First-principles data

At the r²SCAN level, ordered ZrTe<sub>0.5</sub>S<sub>0.5</sub> (space group Pmc2<sub>1</sub>, No. 26) (remark: doubtful: the cell and its end members may not have kept one structure) shows a ΔH<sub>mix</sub> relative to ZrTe (Pnma) and ZrS (Pnma) of 120.2 meV/atom.